Computed values

r2SCAN meta-GGA run on BaCaSe [P4/nmm] finished: enthalpy of formation = -1.55 eV/atom
r2SCAN meta-GGA run on CdSnSeBr2 [Cmcm] finished: enthalpy of formation = -0.81 eV/atom
r2SCAN meta-GGA run on NiAl2 [Fm-3m] finished: cell volume per atom = 14.9 A^3/atom
r2SCAN meta-GGA run on Zr3Ni20P6 [Fm-3m] finished: transport spin polarization (negative if minority spins dominate) = 0.0 %, lowest plasma frequency ω_p along any direction = 1.69 eV, plasma frequency maximized over polarization directions = 1.69 eV, resistivity–MFP product = 26.6 10⁻¹⁶ Ω m², product of bulk resistivity and mean free path along the most favourable axis = 26.6 10⁻¹⁶ Ω m², resistivity × electron MFP, worst axis = 26.6 10⁻¹⁶ Ω m²
r2SCAN, of the electrons alone, at long wavelengths run on brannerite-type MgV2O6 [C2/m] finished: n = 2.160, double refraction = 0.376
r2SCAN meta-GGA run on KLi2LaF6 [P4/mmm] finished: calculated density = 4.36 g cm⁻³, energy above the lowest-energy combination of other phases = 39 meV per atom, cohesive energy E_c = 4.97 eV/atom
r2SCAN+rVV10 with independent particles and HSE06's gap, where absorption reaches 1 per μm run on NaBeSb [P63/mmc] (remark: by direct transitions alone, 0.64 eV above the indirect gap) finished: photon energy at α = 1 × 10⁴ cm⁻¹ = 2.13 eV
DFT (PBEsol) run on Mg2RhGa [Fm-3m] finished: calculated density = 5.79 g cm⁻³, N(E_F) = 0.41 per eV per atom
r2SCAN+rVV10 run on Ca4Mg3H14 [P-62m] finished: calculated density = 1.81 g cm⁻³, energy above the lowest-energy combination of other phases = 2 meV per atom, cohesive energy E_c = 2.76 eV/atom
HSE06 hybrid DFT run on In3Ta3O6(BO3)2 [P-62m] finished: calculated smallest valence-to-conduction band separation at the same k-point = 2.44 eV
HSE06 hybrid DFT run on AlO(OH) [Pmn21] finished: calculated band gap = 7.97 eV
r2SCAN+D4 run on YPtN [F-43m] finished: cell volume per atom = 15.7 A^3/atom